| Formula | Space group | Functional | Result |
|---|---|---|---|
| BaPdBiO6 | P312 | SevenNet-0 (machine-learned potential) | C44 30.39 GPa; Hill-averaged Poisson ratio 0.334; isotropic aggregate VP 4.419 km/s; aggregate shear-wave velocity VS 2.204 km/s; elastic Debye temperature θD 286.5 K |
| AuFePd2 | P4/mmm, tetragonal | PET-OMat-S (machine-learned potential) | C44 66.20 GPa; Hill-averaged Poisson ratio 0.359; isotropic aggregate VP 3.972 km/s; aggregate shear-wave velocity VS 1.865 km/s; elastic Debye temperature θD 252.1 K |
| InNbO2 | R-3m, rhombohedral | MACE-MPA-0 (machine-learned potential) | C44 31.85 GPa; Hill-averaged Poisson ratio 0.337; isotropic aggregate VP 5.011 km/s; aggregate shear-wave velocity VS 2.485 km/s; elastic Debye temperature θD 340.3 K |
| MgB2GeN4 | I-42m, tetragonal | PET-OMat-S (machine-learned potential) | C44 154.1 GPa; Hill-averaged Poisson ratio 0.259; isotropic aggregate VP 9.883 km/s; aggregate shear-wave velocity VS 5.636 km/s; elastic Debye temperature θD 908.4 K |
| CaYSeS | R3m | MACE-MPA-0 (machine-learned potential) | C44 56.72 GPa; Hill-averaged Poisson ratio 0.233; isotropic aggregate VP 5.388 km/s; aggregate shear-wave velocity VS 3.180 km/s; elastic Debye temperature θD 366.2 K |
| CdZnAg2 | I-4m2, tetragonal | GGA-PBEsol | C44 43.17 GPa; direction-averaged Drude plasma frequency 8.281 eV; in-plane Drude plasma frequency 8.886 eV; Drude plasma energy ħω_p along the c axis 6.916 eV; direction-averaged resistivity scaling figure of merit (ρ0λ) 9.994 10⁻¹⁶ Ω m²; (ρλ)_ab 8.901 10⁻¹⁶ Ω m² |
| GaPdHfLi | F-43m, cubic | GGA-PBEsol | C44 102.3 GPa; Hill-averaged Poisson ratio 0.284; isotropic aggregate VP 4.704 km/s; aggregate shear-wave velocity VS 2.584 km/s; elastic Debye temperature θD 346.6 K |
| MgHg5S2Te4 | P3m1 | MACE-MPA-0 (machine-learned potential) | C44 11.35 GPa; Hill-averaged Poisson ratio 0.331; isotropic aggregate VP 2.885 km/s; aggregate shear-wave velocity VS 1.449 km/s; elastic Debye temperature θD 150.3 K |